{"compound": "Mg4LaZn", "space_group": "Pmma", "system": "neutral Mg on the Zn site, 24 atoms per supercell", "method": "OFR2", "near-Fermi-level density of states (DOS, window half-width ≈ 0.4 eV) [states/eV per atom]": 0.559}
{"compound": "Ba3MnSb2O9", "space_group": "P-3m1", "system": "Sn substituting for Sb, 1 in 4", "method": "DFT-r2SCAN", "near-Fermi-level density of states (DOS, window half-width ≈ 0.4 eV) [states/eV per atom]": 0.105, "spin polarization near the Fermi level [%]": 91.04, "net spin magnetization integrated over the cell [μ_B]": 8.964, "maximum local spin moment [μ_B]": 4.291}
{"compound": "LaSc2NO2", "space_group": "P-3m1", "system": "neutral La-site vacancy, 54 atoms per supercell", "method": "r²SCAN+SOC", "near-Fermi-level density of states (DOS, window half-width ≈ 0.4 eV) [states/eV per atom]": 0.243}
{"compound": "TaNbC2", "space_group": "P-3m1", "system": "B substituting for C (next to 4 Nb and 1 Ta), 1 in 16", "method": "DFT-r2SCAN", "remark": "doubtful", "near-Fermi-level density of states (DOS, window half-width ≈ 0.4 eV) [states/eV per atom]": 0.361}
{"compound": "Ca2RhAl3", "space_group": "R-3m", "system": "substitutional La impurity at the Ca site, substituted fraction x = 1/8", "method": "BEEF-vdW", "near-Fermi-level density of states (DOS, window half-width ≈ 0.4 eV) [states/eV per atom]": 0.535}
{"compound": "Sr4SbTe3", "space_group": "Pm-3m", "system": "neutral Sr-site vacancy (next to 6 Te), 32 atoms per supercell", "method": "HSE12s", "near-Fermi-level density of states (DOS, window half-width ≈ 0.4 eV) [states/eV per atom]": 0.798}
{"compound": "Ag7Au2", "space_group": "C2/m", "method": "DFT-r2SCAN", "near-Fermi-level density of states (DOS, window half-width ≈ 0.4 eV) [states/eV per atom]": 0.252}
{"compound": "Ca2CuO3", "space_group": "Immm", "system": "substitutional Cd impurity at the Ca site, substituted fraction x = 1/10", "method": "r²SCAN+SOC", "near-Fermi-level density of states (DOS, window half-width ≈ 0.4 eV) [states/eV per atom]": 0.128}
{"compound": "LaPdZn", "space_group": "Pnma", "method": "MS-PBEl", "near-Fermi-level density of states (DOS, window half-width ≈ 0.4 eV) [states/eV per atom]": 0.646}
{"compound": "Ca3Ga4Al2", "space_group": "C2/m", "system": "neutral Al on the Ca site (13-fold site), 27 atoms per supercell", "method": "DFT-HSE06", "near-Fermi-level density of states (DOS, window half-width ≈ 0.4 eV) [states/eV per atom]": 0.324}
{"compound": "Sc4AuGa3", "space_group": "Pmm2", "system": "neutral Sc self-interstitial, 32 atoms per supercell", "method": "N12", "near-Fermi-level density of states (DOS, window half-width ≈ 0.4 eV) [states/eV per atom]": 0.877}
{"compound": "Sc3Ir2Ga3", "space_group": "P31m", "method": "DFT-r2SCAN", "near-Fermi-level density of states (DOS, window half-width ≈ 0.4 eV) [states/eV per atom]": 0.572}
{"compound": "Ca3Ag4Al7", "space_group": "P-1", "system": "neutral Ca-site vacancy (17-fold site), 28 atoms per supercell", "method": "DFT-HSE06", "near-Fermi-level density of states (DOS, window half-width ≈ 0.4 eV) [states/eV per atom]": 0.301}
{"compound": "Hf2ZrTiN2", "space_group": "Amm2", "system": "neutral Hf vacancy, 24-atom cell", "method": "DFT-r2SCAN", "near-Fermi-level density of states (DOS, window half-width ≈ 0.4 eV) [states/eV per atom]": 0.529}
{"compound": "WRh5", "space_group": "P-62m", "system": "neutral Rh-site vacancy (next to 9 Rh and 3 W), 36 atoms per supercell", "method": "DFT-r2SCAN", "near-Fermi-level density of states (DOS, window half-width ≈ 0.4 eV) [states/eV per atom]": 0.974}
{"compound": "Co2PtNi2Al5", "space_group": "P4mm", "system": "neutral Al-site vacancy (next to 8 Co), 40 atoms per supercell", "method": "mBEEF", "near-Fermi-level density of states (DOS, window half-width ≈ 0.4 eV) [states/eV per atom]": 0.368}